Simulation summary

At the rev-vdW-DF2 level, a 2D form of r-BN [R3m] (3 layers) (remark: doubtful) shows an ionization potential of 5.77 eV. At the PBE+D3 level, a 2D form of BiSbS₃ [R3m] (2 layers) (remark: doubtful) shows an ionization potential of 5.81 eV. At the HSE level, a 2D form of Sc₂Te₃ [R3̄m] (2 layers) shows an ionization potential of 5.55 eV. According to GGA-PBE, the ordered In₀.₂Ga₀.₈As(100) surface [Imm2] (6.2 Å film) has an ionization potential of 5.01 eV. According to LDA, a 2D form of ordered Sn₀.₂₅Ge₀.₇₅Se [P2₁/m] (2 layers) has an ionization potential of 4.90 eV. At the rev-vdW-DF2 level, the (111) surface of C [Fd-3m] (16.4 Å film, hydrogen-capped) shows an ionization potential of 3.78 eV. According to PBE0@PBE, a 2D form of ZrPtS₂Se₂ [Pm] (2 layers) (remark: doubtful) has an ionization potential of 6.32 eV. At the PBE+D3(BJ) level, the InGaPSb(112̄0) surface [R3m] (4.2 Å film) shows an ionization potential of 5.19 eV. According to PBE+D3(BJ), a 2D form of ordered GaTe₀.₅Se₀.₅ (remark: doubtful) has an ionization potential of 5.57 eV. According to GGA-PBEsol, a 2D form of Bi₆Sb₂SeS₁₁ (remark: doubtful: the k-points may have missed a band edge, or a crossing of bands) has an ionization potential of 6.13 eV. According to GGA-PBEsol, the (010) surface of Ta2O5 [Pmmn] (13.0 Å film) has an ionization potential of 5.64 eV. At the r²SCAN level, the LiSbTe₂(101̄0) surface [P3̄m1] (11.1 Å film) shows an ionization potential of 5.10 eV.